First-principles data

AlGa2In3N6 in P3m1, no. 156 was studied in PBE, where its calculated bandgap equals 0.30 eV.